{"compound": "ordered CuAl5Te0.2S7.8", "space_group": "P1, No. 1", "method": "the study of doping limits (r2SCAN+rVV10, against HSE06's band edges)", "n-type dopability limit below the conduction-band minimum (CBM) [eV]": 0.57, "p-type dopability limit above the valence band edge [eV]": 0.79, "lower of the two doping limits, each measured into the gap from its band edge [eV]": 0.57}